First-principles data

Crystal & Symmetry & Method & Nearest neighbours (Ti–C) [Å] & Nearest neighbours (Ti–N) [Å] & Nearest neighbours (Ti–Al) [Å] \\
\hline
Ti3AlCN MAX phase & P-3m1 & r²SCAN & 2.06 & 2.06 & 2.84 \\